Simulation summary

Q: What does HSE06 give for the (100) surface of InGaS2 [C2/c] (11.7 Å film)?
A: The calculated energy gap is 0.30 eV.

Q: What does HLE17 give for the (1 1 0) surface plane of cubic zirconium rhodium arsenide (ZrRhAs) [No. 216] (4.3 Å thick layer)?
A: The calculated energy gap is 0.64 eV.

Q: What does HSE06+D3(BJ) give for TiTeSe2 [Pm]?
A: The calculated energy gap is 0.00 eV.

Task: estimate the BEEF-vdW result for a tetragonal V-Mo-Rh compound V3Mo2Rh(1 0 1) slab [No. 123] (8.6 Å thick layer).
Answer: calculated energy gap 0.00 eV

Task: estimate the HSE06 result for CdSnAsP [I212121] (remark: doubtful).
Answer: calculated energy gap 0.30 eV

Q: What does HSEsol give for a (11-20)-cut slab of scandium palladium silicide (ScPdSi) (~11 Å thick, indexed on the ordered crystal's axes, outermost Pd replaced by Au)?
A: The calculated energy gap is 0.00 eV.

As measured, bulk Ti (P63/mmc) has a band gap of 0 eV (a metal, no gap).
Task: estimate the PBEsol result for a hexagonal titanium(10-11) slab [No. 191] (11.4 Å thick layer).
Answer: calculated energy gap 0.00 eV

Task: estimate the HSE06 result for a monoclinic RbAuSeS2(1 0 0) slab [No. 15] (12.1 Å thick layer) (remark: doubtful: the cells may differ in a second way, such as a distortion that only some of them made, so their differences needn't come from the stated change).
Answer: calculated energy gap 2.63 eV

Task: estimate the HSE06 result for an orthorhombic InGa4P4Sb(1 0 0) slab [No. 44] (4.0 Å thick layer).
Answer: calculated energy gap 2.27 eV

Task: estimate the HSE06 result for MgZr2 [C2/m].
Answer: calculated energy gap 0.00 eV

Q: What does TM give for a trigonal SrPtTeO6(11-20) slab [No. 149] (10.5 Å thick layer)?
A: The calculated energy gap is 0.83 eV.

Task: estimate the HSE06+D3(BJ) result for a 2D form of monoclinic hafnium platinum sulfide (Hf4PtS10) [No. 12] (N = 2 layers).
Answer: calculated energy gap 2.02 eV

Task: estimate the PBEsol result for a tetragonal Zr-Zn-Ga compound Zr5Zn4Ga(1 1 0) slab [No. 123] (6.5 Å thick layer).
Answer: calculated energy gap 0.00 eV

Task: estimate the vdW-DF2 result for orthorhombic Ba-Sr-Ni-Zn compound BaSrNi4Zn6 [No. 38].
Answer: calculated energy gap 0.00 eV

Task: estimate the HSE06 result for BaPt2As [Fddd].
Answer: calculated energy gap 0.00 eV

Q: What does MS-B86bl give for a hexagonal Mg-Sc-Cu compound MgScCu2(10-10) slab [No. 194] (11.4 Å thick layer)?
A: The calculated energy gap is 0.00 eV.

Task: estimate the HSE12s+SOC result for orthorhombic lanthanum aluminum tin silicide (LaAl2SnSi) [No. 63].
Answer: calculated energy gap 0.00 eV

Task: estimate the HSE06 result for orthorhombic Ni-Pt-Ag-Cu compound NiPt2AgCu4 [No. 25].
Answer: calculated energy gap 0.00 eV

Task: estimate the MGGAC result for the (110) surface of Ta2MoFe [Fm-3m] (6.6 Å film) (remark: doubtful).
Answer: calculated energy gap 0.00 eV

Task: estimate the PBEsol result for a (11-20)-cut slab of Ni-Ag-In compound Ni2AgIn2 (~9 Å thick, outermost Ag replaced by Co).
Answer: calculated energy gap 0.00 eV

Q: What does LDA give for the (0 1 0) surface plane of monoclinic strontium zinc fluoride (SrZn2F6) [No. 12] (6.0 Å thick layer)?
A: The calculated energy gap is 4.93 eV.

Q: What does SOGGA give for rhombohedral Hf2CSb [No. 166]?
A: The calculated energy gap is 0.00 eV.

Q: What does DD-RSH-CAM give for KFeGaH6 [C2]?
A: The calculated energy gap is 4.55 eV.

Task: estimate the PBEsol result for orthorhombic Ta-Mo-W-Co compound Ta6MoW4Co [No. 44].
Answer: calculated energy gap 0.00 eV